Calculated properties

With r2SCAN+rVV10, we obtain for monoclinic Rh2GaAs [P21] a density of 10.05 g/cm³, an energy above competing phases of 108 meV/atom, a cohesive energy of 4.97 eV/atom and a states at Fermi level of 0.15 per eV per atom.

With r2SCAN+rVV10, we obtain for CuAlSi2As4 [P-42m] a density of 4.44 g/cm³, an energy above competing phases of 36 meV/atom and a cohesive energy of 3.92 eV/atom.

Calculations on a neutral vacancy on the S sublattice in trigonal RbY2AsS2 [P-3m1] (at the S-rich extreme) with DFT-r2SCAN yield a formation energy of 4.77 eV.

With DFT-r2SCAN, we obtain for triclinic GdAg24AlRh6F48 [P1] a bulk modulus of 58 GPa.